Simulation summary

Calculations on a tungsten vacancy in tungsten silicide (space group I4/mmm, no. 139) with r2SCAN (remark: this method missed its lab check on diffusion in compounds; uses lower magnetic states in which it wasn't relaxed; may not be converged with the cell's size) yield an effective formation energy (stoichiometric crystal at 300 °C) of 2.01 eV.
Calculations on the vacancy left by removing one Si atom from the Si-terminated (001) surface of MnP-type PdSi (ideal surface with the energetically preferred termination) with r2SCAN (remark: not checked against measurements; its lowest form is 2 × Si vacancy plus Si adatom; a lower form of the defect may exist; may depend on the cell's size; may not be converged with the cell's size; this ideal face wouldn't be stable in equilibrium) yield an effective formation energy (against the bulk, stoichiometric crystal at 300 °C) of -2.04 eV.